* Mo3 S1 Se1 Te6 W1 (Pm): DFT (LDA) (remark: doubtful: it includes the strain energy of another functional's geometry) ΔE_mix vs. Pm WMo3Se2Te6 and Pm WMo3S2Te6 -0.500 meV per atom